DFT results

Formula, Symmetry, System, Theory, Remark, Result
In2AuCoSb2, R-3m, "(11-20) surface, 8.9 Å film", DFT-PBEsol, -, calculated electronic band gap 0.00 eV
beta-MoGe2, I4/mmm, "Na substituting for Ge, 1 in 18", r²SCAN+SOC, -, DOS within ~0.4 eV of EF 0.366 states/eV per atom
CuNi4Ti, #216, "Fe substitutional on Cu, site fraction 1/4", DFT-r2SCAN, -, lattice parameter a 6.540 Å; mean distance between the dopant and its 16 nearest neighbours 2.741 Å; relative change in volume per atom 0.587 %
Zn2CuIrBa4, #187, "neutral Ba-site vacancy (next to 3 Ir and 3 Zn), supercell size: 32 atoms", DFT-HSE06, -, DOS within ~0.4 eV of EF 0.549 states/eV per atom
CoRuMgSi, #216, "neutral antisite Si on the Mg sublattice, 32-atom supercell, elemental reference states", DFT-HSE06, doubtful: it includes the strain energy of another functional's geometry, formation energy -2.14 eV
HgZnSSe, Pm, -, DFT-HSE06, -, calculated widest gap in the density of states around EF 0.975 eV; calculated E_LUMO − E_HOMO 0.975 eV
LaK3F6, #12, "(010) facet, film thickness 13.3 Å", DFT-HSE06, -, surface formation energy 0.24 J m-2
AuZr3C, #63, "neutral antisite Au on the Zr sublattice (14-fold site), 30-atom supercell, elemental reference states", SG4, doubtful: it includes the strain energy of another functional's geometry, formation energy 2.29 eV
CdRbGeAs2, #2, "(001) facet, film thickness 12.2 Å", HISS, -, calculated Eg^dir 1.928 eV
Ga2InSc2N5, #12, "(010) facet, film thickness 9.0 Å", DFT-HSE06, -, calculated Eg^dir 2.829 eV
As2OS2, #1, "2D slab, 1-layer-thick film", r²SCAN+D3(BJ), -, formation enthalpy -0.45 eV/atom
Nb2FeBa3O9, #164, "Ti substitutional on Nb, site fraction 1/6", DFT-r2SCAN, -, lattice parameter a 5.759 Å; cell length c 7.069 Å; mean distance between the dopant and its 6 nearest neighbours 2.016 Å; relative change in volume per atom -1.087 %
gamma-trititanium pentoxide, -, -, GAM, -, DOS within ~0.4 eV of EF 0.775 states/eV per atom
ZnReF6, R-3, "(11-20) surface, 7.8 Å film", DFT-PBEsol, -, electron affinity χ 5.29 eV
V3Ir5, Amm2, "Rh substituting for Ir (site 2 of 3), 1 in 20", DFT-HSE06, -, DOS within ~0.4 eV of EF 0.563 states/eV per atom
NbV4Mn5, P4/mmm, "(110) surface, 6.1 Å film", PBEsol+DMFT, -, largest paramagnetic-state d-shell local moment at long times 1.346 Bohr magnetons; highest instantaneous on-site magnetic moment of the d electrons 2.469 Bohr magnetons; mass enhancement factor 1.973
SnMn3, -, "(10-10) slab, approximately 9 Å thick", DFT-HSE06, -, magnetization M 2.72 μB/atom
CoMg2As2O8, #2, -, PBEsol+SOC, -, largest local magnetic moment (spin contribution) 2.549 Bohr magnetons; largest orbital moment magnitude on any atom 0.112 Bohr magnetons
Ga3In2AsSb4, #44, "(010) facet, film thickness 8.8 Å", DFT-r2SCAN, -, electron affinity χ 4.18 eV
Y2ZnSb4, P-4m2, "Bi substituting for Sb (site 3 of 3), 1 in 16", DFT-HSE06, -, DOS within ~0.4 eV of EF 0.242 states/eV per atom
VNi2Si3, R3m, "neutral Si-on-Ni antisite (next to 5 Si and 3 V), 24-atom cell, from the pure elements", DFT-HSE06, doubtful: it includes the strain energy of another functional's geometry, formation energy 1.72 eV
PtRh3, #221, "neutral Rh-site vacancy, supercell size: 32 atoms", r²SCAN+SOC, -, DOS within ~0.4 eV of EF 1.405 states/eV per atom
PdEuGe3, #107, "(100) facet, film thickness 6.6 Å", DFT-PBEsol, -, mean nearest-neighbour distance 2.606 Å; height difference between the highest and lowest nuclei in the film 4.685 Å; min. internuclear distance 2.406 Å
MoLi2NaO3F3, #146, -, DFT (LDA), -, calculated electronic band gap 4.00 eV